Crystal	Symmetry	System	Method	Remark	Result
ZrHf2S6	-	sheet	DFT-LDA	-	directionally averaged hole effective mass (harmonic mean) 0.232 mₑ
Ge₂N₂O	Cmc2₁	+2% biaxial strain in the (001) plane	GGA-PBE	doubtful	directionally averaged hole effective mass (harmonic mean) 1.593 mₑ
InNaO	P4/mmm	-1.5% biaxial strain in the (001) plane	GGA-PBE	-	atomic volume 17 Å^3/atom
In₅ScN₆	P31m	-	GFN1-xTB (tight binding)	without LO-TO splitting	highest optical phonon frequency at Γ 543 cm⁻¹